DFT results

rev-vdW-DF2 run on SiBr(CH3)3 adsorbed on Mo(110) (remark: this method missed its lab check on binding energies) finished: Gibbs free energy change on adsorption (harmonic) at 200 °C and 10 Pa = 0.37 eV, Gibbs free energy change on adsorption (harmonic) at 300 °C and 10 Pa = 0.61 eV, Gibbs free energy change on adsorption (harmonic) at 400 °C and 10 Pa = 0.85 eV